Crystal & Case & Theory & Remark & Standard deviation σ of the entire In, Ga and H hyperfine pattern in ESR [mT] & Root-mean-square width of the entire electron spin resonance spectrum arising from indium, gallium and hydrogen hyperfine interactions (neglecting the nucleus that broadens it most) [mT] & Normalized participation ratio of the spin density (~170-atom cell) \\
\hline
InGaZnO$_4$ (amorphous) & interstitial H (charge 0; as H on metal; nearest metals Zn at 1.7 Å, In at 1.9 Å, Ga at 2.8 Å, Zn at 2.8 Å and In at 2.9 Å) & LAK on r2SCAN geometries & not checked against measurements; a learned potential made the glass; the structure isn't a minimum in HSE06; this form is never the stable one in HSE06 & 14.0 & 9.6 & 0.070 \\